| Compound | Theory | Remark | Lowest-energy charge state for a mid-gap Fermi level [e] |
|---|---|---|---|
| Br on Se's site in free-standing monolayer 2H-WSe2 | r2SCAN+rVV10 | - | 1 |
| Y-for-Mo substitution in a freestanding 2H-phase MoS2 monolayer | rev-vdW-DF2 | a further charge may be stable | -1 |